Computed values

When tungsten bronze K₂LaNb₅O₁₅ (-2.4% biaxial strain parallel to (001)) is calculated with AM05 (remark: doubtful), the hole mass (harmonic mean over directions) is 2.472 m_e.